Relaxed structures from a DFT study of Si on Zr's site next to Y on Zr's site in ZrO2 (P21/c)

They can include metastable forms, forms that only their symmetry keeps from distorting, and reference structures, such as a clean host or a free molecule. Many lattices were held, and may come from another functional. Learned potentials proposed many of the starting structures, and made any amorphous part.

A supercell with the defect (48 O, 1 Si, 1 Y and 22 Zr atoms, charge -1), relaxed in r2SCAN:
72
Lattice="-6.0151 5.2249 5.2704 -6.0151 -5.2249 5.2704 3.43 0 10.5114" pbc="T T T"
Si -2.231 -0.684 3.292
O -3.169 0.656 3.348
Zr -4.701 -2.858 4.132
Y -4.565 2.355 4.144
O -2.856 -1.718 4.393
O -1.034 1.336 5.26
O -5.748 -1.29 5.387
O -5.835 3.976 5.491
O -0.515 -1.414 5.586
O -3.879 -3.514 5.995
O -3.85 1.672 6.131
Zr -2.154 -2.369 6.395
Zr -2.146 2.801 6.377
Zr -5.107 -4.927 6.8
Zr -5.095 0.239 6.82
Zr 0.006 0.214 6.768
O -3.409 -0.917 7.101
O -6.552 -3.727 7.687
O -1.536 1.329 7.828
O -6.642 1.456 7.793
O -6.219 -1.257 8.032
O -1.098 -1.341 8.067
O -6.651 4.09 8.232
O -4.319 -4.314 8.678
O -9.473 0.934 8.652
O -4.377 0.909 8.731
O 0.826 0.908 8.67
Zr -7.755 -0.201 9.023
Zr -2.686 -0.225 9.01
Zr 2.52 -0.234 8.977
Zr -5.605 -2.875 9.436
Zr -5.602 2.466 9.484
O -3.85 -1.737 9.729
O -8.863 -1.652 9.8
O -3.864 3.532 9.751
O -7.117 1.269 10.422
O -1.974 1.271 10.394
O -1.514 -1.279 10.633
O -6.56 -1.25 10.665
O -4.703 -3.586 11.301
O -4.744 1.685 11.304
O 0.39 1.671 11.304
Zr -3.086 -2.419 11.606
Zr -3.07 2.847 11.639
Zr -5.952 0.213 12.039
Zr -0.89 0.214 11.968
O 0.672 -1.168 12.305
O -9.47 -0.935 12.414
O -4.251 -0.918 12.363
O -4.268 4.311 12.373
O -2.381 -3.88 13.021
O -7.538 1.336 13.031
O -2.347 1.286 12.993
O -1.946 3.925 13.238
O -7.067 -1.346 13.277
O -1.917 -1.346 13.281
O -5.177 0.912 13.915
Zr -8.664 -0.237 14.25
Zr -3.485 -0.238 14.261
Zr -6.404 -2.851 14.68
Zr -6.422 2.365 14.662
O -4.696 -1.707 14.984
O -4.705 3.497 14.966
O -2.81 -3.944 15.607
O -2.859 1.211 15.697
O -7.972 1.255 15.657
O -7.513 -1.294 15.896
O -5.608 1.616 16.496
Zr -3.91 2.742 16.8
Zr -3.906 -2.362 16.891
Zr -6.849 0.198 17.304
O -5.147 -0.928 17.643

A supercell with the defect (48 O, 1 Si, 1 Y and 22 Zr atoms, charge -1), relaxed in HSE06:
72
Lattice="-6.0151 5.2249 5.2704 -6.0151 -5.2249 5.2704 3.43 0 10.5114" pbc="T T T"
Si -2.245 -0.702 3.289
O -3.164 0.65 3.327
Zr -4.7 -2.861 4.128
Y -4.563 2.356 4.146
O -2.869 -1.714 4.408
O -1.013 1.359 5.272
O -5.762 -1.289 5.393
O -5.853 3.981 5.499
O -0.522 -1.418 5.6
O -3.869 -3.525 5.978
O -3.837 1.655 6.113
Zr -2.156 -2.368 6.399
Zr -2.148 2.802 6.378
Zr -5.099 -4.917 6.794
Zr -5.09 0.244 6.826
Zr 0.016 0.218 6.767
O -3.417 -0.931 7.118
O -6.522 -3.707 7.674
O -1.521 1.326 7.827
O -6.627 1.462 7.788
O -6.233 -1.243 8.041
O -1.111 -1.344 8.076
O -6.669 4.087 8.238
O -9.467 0.947 8.633
O 0.84 0.928 8.649
O -4.306 -4.296 8.659
O -4.364 0.925 8.714
Zr -7.765 -0.202 9.025
Zr -2.686 -0.223 9.007
Zr 2.514 -0.238 8.975
Zr -5.595 -2.87 9.44
Zr -5.601 2.463 9.493
O -3.86 -1.715 9.749
O -8.876 -1.636 9.821
O -3.878 3.55 9.772
O -7.108 1.272 10.416
O -1.959 1.27 10.39
O -1.527 -1.279 10.641
O -6.573 -1.245 10.672
O -4.681 -3.608 11.277
O -4.733 1.667 11.284
O 0.403 1.652 11.285
Zr -3.089 -2.417 11.604
Zr -3.074 2.847 11.638
Zr -5.948 0.213 12.039
Zr -0.884 0.211 11.967
O 0.65 -1.201 12.315
O -9.483 -0.946 12.433
O -4.265 -0.939 12.384
O -4.279 4.29 12.394
O -2.369 -3.881 13.011
O -7.524 1.334 13.024
O -2.332 1.286 12.986
O -1.958 3.928 13.243
O -7.081 -1.346 13.285
O -1.934 -1.346 13.29
O -5.164 0.931 13.894
Zr -8.674 -0.239 14.249
Zr -3.491 -0.24 14.26
Zr -6.399 -2.854 14.684
Zr -6.416 2.359 14.661
O -4.711 -1.686 15.005
O -4.717 3.512 14.984
O -2.798 -3.944 15.597
O -7.958 1.256 15.649
O -2.85 1.214 15.694
O -7.526 -1.298 15.904
O -5.596 1.592 16.475
Zr -3.915 2.736 16.794
Zr -3.909 -2.355 16.892
Zr -6.847 0.197 17.305
O -5.162 -0.95 17.667

A supercell with the defect (48 O, 1 Si, 1 Y and 22 Zr atoms, charge -1), relaxed in PBEsol:
72
Lattice="-6.0151 5.2249 5.2704 -6.0151 -5.2249 5.2704 3.43 0 10.5114" pbc="T T T"
Si -2.233 -0.679 3.291
O -3.189 0.665 3.344
Zr -4.705 -2.864 4.13
Y -4.572 2.354 4.151
O -2.864 -1.723 4.399
O -1.03 1.342 5.263
O -5.751 -1.289 5.386
O -5.836 3.978 5.487
O -0.515 -1.409 5.584
O -3.876 -3.511 5.991
O -3.845 1.673 6.131
Zr -2.149 -2.363 6.394
Zr -2.141 2.809 6.377
Zr -5.101 -4.919 6.796
Zr -5.096 0.246 6.822
Zr 0.006 0.221 6.771
O -3.41 -0.917 7.105
O -6.549 -3.731 7.687
O -1.532 1.33 7.829
O -6.638 1.45 7.794
O -6.219 -1.262 8.032
O -1.098 -1.343 8.067
O -6.646 4.071 8.222
O -4.313 -4.311 8.674
O -9.472 0.931 8.652
O -4.374 0.909 8.73
O 0.831 0.909 8.668
Zr -7.752 -0.209 9.023
Zr -2.684 -0.232 9.008
Zr 2.521 -0.242 8.977
Zr -5.602 -2.878 9.436
Zr -5.601 2.455 9.489
O -3.854 -1.734 9.733
O -8.866 -1.655 9.802
O -3.866 3.532 9.754
O -7.115 1.268 10.424
O -1.974 1.271 10.392
O -1.518 -1.277 10.63
O -6.561 -1.246 10.664
O -4.697 -3.589 11.296
O -4.741 1.685 11.305
O 0.389 1.675 11.301
Zr -3.084 -2.412 11.607
Zr -3.066 2.854 11.639
Zr -5.953 0.219 12.043
Zr -0.897 0.222 11.965
O 0.668 -1.159 12.29
O -9.467 -0.932 12.414
O -4.255 -0.92 12.367
O -4.27 4.311 12.375
O -2.38 -3.88 13.02
O -7.534 1.337 13.032
O -2.351 1.29 12.995
O -1.947 3.924 13.237
O -7.068 -1.347 13.278
O -1.921 -1.349 13.278
O -5.176 0.908 13.918
Zr -8.662 -0.243 14.25
Zr -3.483 -0.245 14.262
Zr -6.404 -2.858 14.681
Zr -6.423 2.358 14.664
O -4.697 -1.709 14.986
O -4.704 3.493 14.966
O -2.808 -3.947 15.608
O -2.857 1.211 15.7
O -7.969 1.254 15.658
O -7.514 -1.292 15.896
O -5.607 1.62 16.498
Zr -3.906 2.748 16.804
Zr -3.903 -2.357 16.891
Zr -6.849 0.205 17.305
O -5.145 -0.926 17.645

A supercell with the defect (48 O, 1 Si, 1 Y and 22 Zr atoms, charge -1), relaxed in RPBE:
72
Lattice="-6.0151 5.2249 5.2704 -6.0151 -5.2249 5.2704 3.43 0 10.5114" pbc="T T T"
Si -2.206 -0.65 3.291
O -3.188 0.672 3.375
Zr -4.698 -2.857 4.133
Y -4.574 2.353 4.15
O -2.842 -1.725 4.37
O -1.057 1.306 5.245
O -5.736 -1.289 5.383
O -5.82 3.974 5.485
O -0.51 -1.406 5.575
O -3.89 -3.496 6.014
O -3.867 1.694 6.155
Zr -2.152 -2.363 6.392
Zr -2.143 2.8 6.373
Zr -5.114 -4.928 6.801
Zr -5.1 0.238 6.821
Zr 0 0.213 6.769
O -3.397 -0.898 7.081
O -6.592 -3.753 7.699
O -1.548 1.332 7.828
O -6.654 1.452 7.797
O -6.207 -1.276 8.027
O -1.085 -1.343 8.063
O -6.615 4.085 8.228
O -4.335 -4.335 8.698
O -9.485 0.911 8.678
O 0.809 0.877 8.701
O -4.395 0.885 8.757
Zr -7.75 -0.206 9.019
Zr -2.688 -0.232 9.011
Zr 2.525 -0.238 8.977
Zr -5.618 -2.887 9.436
Zr -5.605 2.463 9.483
O -3.837 -1.764 9.704
O -3.851 3.508 9.722
O -8.845 -1.683 9.767
O -7.127 1.263 10.427
O -1.991 1.27 10.397
O -1.501 -1.275 10.627
O -6.548 -1.253 10.661
O -4.728 -3.557 11.33
O -4.756 1.707 11.333
O 0.37 1.7 11.327
Zr -3.083 -2.415 11.604
Zr -3.065 2.851 11.638
Zr -5.956 0.216 12.041
Zr -0.899 0.225 11.972
O 0.717 -1.098 12.268
O -4.232 -0.892 12.337
O -4.249 4.34 12.344
O -9.455 -0.916 12.385
O -2.394 -3.875 13.027
O -7.551 1.339 13.035
O -2.365 1.294 13.004
O -1.93 3.922 13.237
O -7.055 -1.35 13.271
O -1.898 -1.346 13.274
O -5.198 0.879 13.947
Zr -8.66 -0.241 14.245
Zr -3.482 -0.243 14.261
Zr -6.406 -2.856 14.679
Zr -6.423 2.363 14.664
O -4.679 3.463 14.932
O -4.677 -1.738 14.954
O -2.82 -3.948 15.616
O -2.87 1.205 15.702
O -7.985 1.25 15.662
O -7.5 -1.29 15.89
O -5.629 1.656 16.53
Zr -3.903 2.748 16.804
Zr -3.905 -2.365 16.891
Zr -6.853 0.202 17.305
O -5.125 -0.896 17.61
